{"formula": "Pr2CaB10O19", "sg": "C2", "xc": "DFT (r2SCAN)", "average Ca Bader charge [e]": 1.66, "average Pr Bader charge [e]": 2.35, "average B Bader charge [e]": 2.43, "average O Bader charge [e]": -1.61}
{"formula": "Rb6Au2S", "sg": "Pnnm", "xc": "DFT (r2SCAN)", "average Rb Bader charge [e]": 0.60, "average Au Bader charge [e]": -1.04, "average S Bader charge [e]": -1.55}
{"formula": "BaAgInP2", "sg": "C2/m", "xc": "r2SCAN+rVV10", "average Ba Bader charge [e]": 1.37, "average Ag Bader charge [e]": 0.06, "average In Bader charge [e]": 0.83, "average P Bader charge [e]": -1.13}
{"formula": "beryllium metaphosphate (BeP2O6)", "sg": "P21/c", "xc": "DFT (r2SCAN)", "average Be Bader charge [e]": 1.78, "average P Bader charge [e]": 3.91, "average O Bader charge [e]": -1.60}
{"formula": "NbPaSrO6", "sg": "P-31c", "xc": "DFT (r2SCAN)", "average Sr Bader charge [e]": 1.70, "average Pa Bader charge [e]": 2.94, "average Nb Bader charge [e]": 2.84, "average O Bader charge [e]": -1.25}
{"formula": "Ce2Sn5", "sg": "Cmmm", "xc": "DFT (r2SCAN)", "average Ce Bader charge [e]": 1.31, "average Sn Bader charge [e]": -0.52}
{"formula": "GaPt2Mg6", "sg": "Immm", "xc": "DFT (r2SCAN)", "average Mg Bader charge [e]": 1.45, "average Pt Bader charge [e]": -3.32, "average Ga Bader charge [e]": -2.04}
{"formula": "Pd2Rh2Sr3Sb4", "sg": "P-3m1", "xc": "r2SCAN+rVV10", "average Sr Bader charge [e]": 1.42, "average Rh Bader charge [e]": -0.57, "average Pd Bader charge [e]": -0.86, "average Sb Bader charge [e]": -0.35}
{"formula": "NdMnPO", "sg": "P4/nmm", "xc": "DFT (r2SCAN)", "average Nd Bader charge [e]": 2.09, "average Mn Bader charge [e]": 0.80, "average P Bader charge [e]": -1.51, "average O Bader charge [e]": -1.38}
{"formula": "BaLi2P2O7", "sg": "C2/c", "xc": "DFT (r2SCAN)", "average Li Bader charge [e]": 0.91, "average Ba Bader charge [e]": 1.71, "average P Bader charge [e]": 3.85, "average O Bader charge [e]": -1.60}
{"formula": "Pt2AuBi8", "sg": "C2/m", "xc": "r2SCAN+rVV10", "average Pt Bader charge [e]": -0.84, "average Au Bader charge [e]": -0.53, "average Bi Bader charge [e]": 0.28}
{"formula": "NaMn3C4O12", "sg": "R32", "xc": "r2SCAN+U", "average Na Bader charge [e]": 0.91, "average Mn Bader charge [e]": 1.72, "average C Bader charge [e]": 2.39, "average O Bader charge [e]": -1.30}